According to SCAN+rVV10, Hf2ZnAl3 (R-3m) has a DOS within ~0.2 eV of E_F of 0.403 states/eV per atom.

At the HSE06 level, Nb4SiCN2 (Pmm2, No. 25) shows a DOS within ~0.2 eV of E_F of 0.245 states/eV per atom.

According to HSE06, K2Ag2ThS4 (C2/m) (+1.6% uniaxial strain along [100]) (remark: without LO-TO splitting) has a highest optical phonon frequency at Γ of 283 1/cm.

According to HSE06, Sr2TiGaN (P4/mmm, No. 123) (remark: doubtful: it includes the strain energy of another functional's geometry) has a heat of formation of -0.58 eV per atom.

At the Stillinger-Weber (force field) level, Hg4SSe2Te (Pmm2, No. 25) shows an average volume per atom of 28.6 A^3/atom.

According to MACE-MPA-0 (machine-learned potential), Ba2SrMn2O8 (R-3m, No. 166) (ε_biax = -1.5% in the (0001) plane) has an average volume per atom of 15.3 A^3/atom.

According to HSE12s, TaNb2Ru3Ni3Cu3 (P-1) has a calculated E_gap of 0.00 eV.

At the PBEsol level, WMo3N4 (Cmm2) shows an average volume per atom of 9.9 A^3/atom.

At the HSE06 level, BaSrSeSO8 (P3m1) shows a calculated E_gap of 6.22 eV.

According to HISS, InGa3PAs3 (Pmm2, No. 25) has an average volume per atom of 23.1 A^3/atom.

According to MACE-MPA-0 (machine-learned potential), Li2PbGeTe2SSe (Cm, No. 8) has a polycrystalline shear wave velocity of 1.412 km/s and a Debye temperature derived from elastic moduli of 154.7 K.

According to PBEsol, Na2CuAg3Cl6 (C2, No. 5) (ε_biax = -3.6% in the (100) plane, all other strains zero) (remark: doubtful) has an average high-frequency dielectric constant of 3.778 and a static refractive index n(0) averaged over directions of 1.944.

According to optB88-vdW, LaYCo (Immm, No. 71) (under uniaxial strain of +0.8% in the [100] direction) has a DOS within ~0.2 eV of E_F of 0.957 states/eV per atom.

According to mTASK, K4AuHCl2 (P2/m, No. 10) (remark: doubtful) has a hole effective mass (harmonic mean over directions) of 9.043 m₀.

According to PBEsol, ZrGe2O6 (P-31m, No. 162) (remark: doubtful) has an effective mass of electrons of 0.82 m₀.

At the HSE06 level, HfTaSi2C4 (P3m1, No. 156) shows a B_0 of 197 GPa.

According to rVV10, SnVS4 (P2/m, No. 10) has a DOS within ~0.2 eV of E_F of 0.479 states/eV per atom, a spin polarisation in the vicinity of the Fermi level of 59.54 %, a Hill shear modulus of 22.64 GPa, an E_Hill of 57.78 GPa, a largest local spin magnetic moment μ_spin of 0.781 μB and a ν_H of 0.276.

At the HSE12s level, GaIn3N3As (P3m1, No. 156) shows a lowest zone-center optical phonon frequency (negative if imaginary) of 36.36 1/cm.

According to HSE06, SrBe2P2 (I4/mmm, No. 139) has a heat of formation of -0.80 eV per atom.

At the SevenNet-0 (machine-learned potential) level, SrCaI2Br2 (P-1) shows a lowest zone-center optical phonon frequency (negative if imaginary) of 36.05 1/cm.

At the SevenNet-0 (machine-learned potential) level, Zn4InGaO7 (P63/mmc) (-3.6% biaxial strain in the (11-20) plane, other dimensions held) shows a strain-induced change in total energy of 34.36 meV/atom and a mean in-plane stress (negative in compression) of -13.28 GPa.

According to PBEsol, K3Sc3Se2STe3 (Cm, No. 8) (under uniaxial strain of -0.8% in the [100] direction) (remark: doubtful) has a static dielectric constant κ of 16.3.

According to HSE06, Ca2ScSe3 (Immm, No. 71) has a B_0 of 61 GPa.

At the HSE06 level, PNO (Cc) (+2% biaxial strain in the (001) plane) shows a calculated E_gap of 6.64 eV.

According to PBEsol, Ba2Zn4Al2SiGe (Amm2, No. 38) has a heat of formation of -0.32 eV per atom.

At the PBEsol+SOC level, Pb2Fe2OS2F2 (I4/mmm) (-3% biaxial strain in the (001) plane) shows a calculated E_gap of 0.00 eV.

At the PBEsol level, RbLi2H3 (Immm) shows a lowest zone-center optical phonon frequency (negative if imaginary) of 178.4 1/cm.

At the PET-OMat-S (machine-learned potential) level, R-Nb2O5 (C2/m) (-3% uniaxial strain along [001], other dimensions held) shows a lowest zone-center optical phonon frequency (negative if imaginary) of 84.25 1/cm.

At the r2SCAN level, TaNbRu (I4mm) shows a lowest zone-center optical phonon frequency (negative if imaginary) of 138.9 1/cm.

According to r2SCAN, HgCu4 (I4/m) (+2% uniaxial strain along [110]) has an average volume per atom of 13.4 A^3/atom.

According to HISS, MgCdGa4O8 (F-43m, No. 216) (at the lattice parameters of MgCdIn4O8) has a calculated E_gap of 3.62 eV.

At the PET-OMAD-S (machine-learned potential) level, Y2Pt3PdZn2 (P3m1, No. 156) shows a B_0 of 124 GPa.